Compound	Space group	Case	Method	Remark	Result
Si6 Sn1	C2/m, monoclinic	neutral vacant Si site (Va_Si) (site 2 of 6), simulation box of 42 atoms	HSE06	-	computed ε(lowest unoccupied) − ε(highest occupied) 0.000 eV
Cu2 S3 Si1	Cmc2₁, orthorhombic	vanadium incorporated on the Si sublattice, substitution level 1/6	PBEsol	-	computed ε(lowest unoccupied) − ε(highest occupied) 0.239 eV
Mg1 O2 V1	C2/m, monoclinic	neutral vacant vanadium site (Va_V), simulation box of 32 atoms	PBEsol	doubtful: the moment doesn't fit the electron count, so bands are partly filled on this k-mesh	computed ε(lowest unoccupied) − ε(highest occupied) 0.000 eV
S1 Se1 Sn1	R3m, rhombohedral	neutral interstitial Se (Seᵢ), simulation box of 24 atoms	LDA	-	computed ε(lowest unoccupied) − ε(highest occupied) 0.000 eV
Pb8 S5 Se3	Pmm2, orthorhombic	neutral vacant Se site (Va_Se) (site 1 of 3), simulation box of 32 atoms	HSE06	-	computed ε(lowest unoccupied) − ε(highest occupied) 0.032 eV
As1 Ba2 F2 Sb1 Zn2	P4mm, tetragonal	neutral vacant Sb site (Va_Sb), simulation box of 32 atoms	PBEsol	-	computed ε(lowest unoccupied) − ε(highest occupied) 0.000 eV
SnGe7Se3Te5	Pm	P substituting for Te (site 2 of 5), 1 in 10	HSE06	-	computed ε(lowest unoccupied) − ε(highest occupied) 0.000 eV
Ag1 Cl6 Li2 Tl1	R3, rhombohedral	-	HISS+SOC	-	computed ε(lowest unoccupied) − ε(highest occupied) 3.247 eV
Ge7 Si1	Pm, monoclinic	neutral vacant Ge site (Va_Ge) (site 12 of 14), simulation box of 64 atoms	LDA	-	computed ε(lowest unoccupied) − ε(highest occupied) 0.000 eV
Al2 Ga3 In2 Sb7	Imm2, orthorhombic	neutral interstitial Al (Alᵢ), simulation box of 28 atoms	r2SCAN+D3(BJ)-ATM	-	computed ε(lowest unoccupied) − ε(highest occupied) 0.000 eV
Al1 Ga7 Sb8	R3m, rhombohedral	neutral vacant Sb site (Va_Sb) (site 7 of 8), simulation box of 48 atoms	PBEsol	-	computed ε(lowest unoccupied) − ε(highest occupied) 0.000 eV
Au1 Ca1 P1	P6₃/mmc, hexagonal	As incorporated on the P sublattice (As_P), substitution level 1/8	HSE06	-	computed ε(lowest unoccupied) − ε(highest occupied) 0.054 eV
Au1 O3 Sc1	Cmmm, orthorhombic	neutral vacant Sc site (Va_Sc), simulation box of 30 atoms	HSE06	-	computed ε(lowest unoccupied) − ε(highest occupied) 0.673 eV; cell spin magnetic moment 3 Bohr magnetons; largest local magnetic moment (spin contribution) 0.676 Bohr magnetons
chalcopyrite AgInSe2	I-42d	-	AM05	-	computed ε(lowest unoccupied) − ε(highest occupied) 0.027 eV
Ge8 Si1 Sn7	P1, triclinic	-	HSE06	-	computed ε(lowest unoccupied) − ε(highest occupied) 0.033 eV
Cd2 Hg1 Se2 Te1	Cm, monoclinic	neutral antisite Hg on the Cd sublattice (Hg_Cd) (next to 2 Se and 2 Te), simulation box of 36 atoms	LDA	-	computed ε(lowest unoccupied) − ε(highest occupied) 0.000 eV
Ga1 K1 Po2	I4/mcm, tetragonal	Pb incorporated on the Ga sublattice (Pb_Ga), substitution level 1/8	PBEsol	-	computed ε(lowest unoccupied) − ε(highest occupied) 0.000 eV
ZrTiSnSe6	P3m1	-	optPBE-vdW	-	computed ε(lowest unoccupied) − ε(highest occupied) 0.092 eV
Ag4Cd2Sn2Te7Se	Cm	far pair	r2SCAN	-	computed ε(lowest unoccupied) − ε(highest occupied) 0.133 eV
Au2 F8 Zn1	P2₁/c, monoclinic	Ga incorporated on the Zn sublattice (Ga_Zn), substitution level 1/4	PBE0	doubtful: the k-mesh, or the interpolation on it, may be too coarse	computed ε(lowest unoccupied) − ε(highest occupied) 0.289 eV
Pd1 Sc2	Fd3̄m, cubic	-	HSE06	-	computed ε(lowest unoccupied) − ε(highest occupied) 0.000 eV
In2Ga3As3Sb2	Cm	Sn substituting for As (site 1 of 3), 1 in 9	GAM	-	computed ε(lowest unoccupied) − ε(highest occupied) 0.000 eV
Mo2STe3	P-6m2	neutral S interstitial, 48-atom cell	r2SCAN	-	computed ε(lowest unoccupied) − ε(highest occupied) 0.000 eV
In4 P3 Sb1	P1, triclinic	neutral vacant In site (Va_In) (site 1 of 4), simulation box of 32 atoms	LDA	doubtful: the moment doesn't fit the electron count, so bands are partly filled on this k-mesh	computed ε(lowest unoccupied) − ε(highest occupied) 0.000 eV
Sn3Si5	P-4m2	neutral Si vacancy (next to 4 Si), 32-atom cell	HSE06	-	computed ε(lowest unoccupied) − ε(highest occupied) 0.000 eV
As1 Au1 Sr1	P6₃/mmc, hexagonal	neutral vacant As site (Va_As), simulation box of 24 atoms	r2SCAN+D4	-	computed ε(lowest unoccupied) − ε(highest occupied) 0.000 eV
As3 Ga1 In4 P2	P1, triclinic	neutral antisite Ga on the P sublattice (Ga_P) (next to 2 Ga and 2 In), simulation box of 30 atoms	MS1	-	computed ε(lowest unoccupied) − ε(highest occupied) 0.000 eV
Pt3 S1 Se9 Sn2	P3m1, trigonal	-	HISS	-	computed ε(lowest unoccupied) − ε(highest occupied) 0.159 eV
In2PAs	R3m	S substituting for P (site 1 of 4), 1 in 12	TM	-	computed ε(lowest unoccupied) − ε(highest occupied) 0.000 eV
Al2 In6 P5 Sb3	Pm, monoclinic	Ga incorporated on the In sublattice (Ga_In) (site 5 of 6), substitution level 1/12	HSE06	-	computed ε(lowest unoccupied) − ε(highest occupied) 0.197 eV
Al6 As5 Ga2 Sb3	Cm, monoclinic	neutral vacant As site (Va_As) (site 3 of 5), simulation box of 32 atoms	HSEsol	-	computed ε(lowest unoccupied) − ε(highest occupied) 0.000 eV
Mg3 S5 Se3 Zn5	Pm, monoclinic	As incorporated on the Se sublattice (As_Se) (site 3 of 3), substitution level 1/6	HSE06	-	computed ε(lowest unoccupied) − ε(highest occupied) 0.000 eV